Computed values

## monoclinic MgZn2Se2Te (Cm, no. 8)
HSE06 results
calculated band gap: 2.5 eV

## trigonal ordered Rb0.5K1.5NaAs (P3m1, no. 156)
LC-ωPBE results
calculated band gap: 4.8 eV